DFT results

the gas-phase ligand exchange SiH2Cl2 + BH3 → SiH3Cl + BH2Cl by transition-state theory with Eckart tunneling on ωB97M-V//ωB97X-D3(BJ) (remark: not checked against measurements) -> log10 of the rate constant in cm³ molecule⁻¹ s⁻¹ (100 °C, high-pressure limit) -20.0, log10 of the rate constant in cm³ molecule⁻¹ s⁻¹ (200 °C, high-pressure limit) -18.6, log10 of the rate constant in cm³ molecule⁻¹ s⁻¹ (300 °C, high-pressure limit) -17.7, log10 of the rate constant in cm³ molecule⁻¹ s⁻¹ (400 °C, high-pressure limit) -17.0